Simulation summary

| Formula | Case | Method | Remark | Mean anion displacement relative to the cations [angstrom] | Effective charge of an anion over its travel [e] |
|---|---|---|---|---|---|
| Hf0.5Zr0.5O2:(Gd,Nb) in the polar Pca2₁ phase, on 12.5% and 12.5% of cation sites respectively | stress-free, one quasi-random Hf12Zr12Gd4Nb4O64 cell, uniform polarization reversal with the polar and spacer layers swapping roles | r2SCAN+rVV10 | - | 0.565 | -1.97 |
| polar orthorhombic ZrO2 (space group 29) with cation-site Sr at 3.12% and compensating O vacancies on 1.56% of the O sublattice | (001) film at +2% biaxial strain, one quasi-random Zr31SrO63 cell, uniform polarization reversal with oxygen crossing the cation planes, through Pbcm | r2SCAN+rVV10 | - | 0.732 | -2.07 |
| HfO2 in the polar orthorhombic Pca2_1 phase | (011) film at 0% biaxial strain, uniform polarization reversal with the polar and spacer layers swapping roles | r2SCAN+rVV10 | - | 0.572 | -1.95 |
| polar orthorhombic (Pca21) HfO2 with Sn on 6.25% of the cation sites and uncompensated vacancies on 1.56% of the O sites | stress-free, one quasi-random Hf30Sn2O63 cell, uniform polarization reversal through the tetragonal structure | r2SCAN+rVV10 | the tetragonal structure is distorted | 0.519 | -1.99 |
| polar orthorhombic (Pca21) HfO2 with Ta on 3.12% of the cation sites and N on 1.56% of the anion sites | stress-free, one quasi-random Hf31TaO63N cell, uniform polarization reversal with the polar and spacer layers swapping roles | r2SCAN+rVV10 | - | 0.573 | -1.96 |
| polar orthorhombic (Pca21) ZrO2 with Al on 3.12% of the cation sites and Ta on 3.12% of the cation sites | stress-free, one quasi-random Zr30AlTaO64 cell, uniform polarization reversal with oxygen crossing the cation planes, through Pbcm | r2SCAN+rVV10 | - | 0.728 | -2.02 |
| polar orthorhombic ZrO2 (space group 29) with cation-site Sm at 6.25% and compensating O vacancies on 1.56% of the O sublattice | stress-free, one quasi-random Zr30Sm2O63 cell, uniform polarization reversal with oxygen crossing the cation planes, through Pbcm | r2SCAN+rVV10 | - | 0.715 | -2.02 |
| polar orthorhombic (Pca21) Hf0.5Zr0.5O2 with Y on 6.25% of the cation sites and compensating vacancies on 1.56% of the O sites | (111) film at -3% biaxial strain, one quasi-random Hf15Zr15Y2O63 cell, uniform polarization reversal through the tetragonal structure | r2SCAN+rVV10 | - | 0.552 | -1.97 |
| polar orthorhombic (Pca21) ZrO2 with Y on 3.12% of the cation sites and Ta on 3.12% of the cation sites | stress-free, one quasi-random Zr30YTaO64 cell, uniform polarization reversal with the polar and spacer layers swapping roles | r2SCAN+rVV10 | - | 0.573 | -1.97 |
| Mg/Si co-substituted wurtzite GaN with cation-site fractions of 25% Mg and 25% Si | stress-free, one quasi-random Ga24Mg12Si12N48 cell, uniform polarization reversal through the layered hexagonal structure | r2SCAN+rVV10 | - | 1.230 | -2.99 |
| ZrO2:Ge (Pca2₁, Ge on 6.25% of cation sites) | (111) film at +1% biaxial strain, one quasi-random Zr30Ge2O64 cell, uniform polarization reversal with the polar and spacer layers swapping roles | r2SCAN+rVV10 | - | 0.444 | -1.93 |
| Zn0.67Mg0.33O (wurtzite), Ti content 2.08% of cation sites, compensating cation vacancies 2.08% of cation sites | stress-free, one quasi-random Zn30Mg16TiO48 cell, uniform polarization reversal through the layered hexagonal structure | r2SCAN+rVV10 | - | 1.153 | -2.02 |